Calculated properties

Compound & Case & Method & Remark & E$_{a}$ (forward) [eV] & Reverse activation energy [eV] & Energy change of the reaction (products minus reactants) [eV] \\
\hline
normal Ga-O bond near the interface of a-Al$_{2}$O$_{3}$ on a-InGaZnO$_{4}$ & 1.1 Å into the amorphous InGaZnO4 from interface 2, total charge 0, reaction: Ga-O + H2 → Ga-H + H-O & r2SCAN+rVV10 & one path at one site in one model; may include a change elsewhere in the stack; the bonds that change differ from those named; not checked against measurements & 0.61 & 0.11 & 0.50 \\